ZnAu3 (Pm-3m, no. 221); DFT (r2SCAN); lowest optical phonon at the zone centre (negative if imaginary) 60.12 cm⁻¹
Hf3V3C2N4 (P3m1); DFT (PBEsol); lowest optical phonon at the zone centre (negative if imaginary) 74.84 cm⁻¹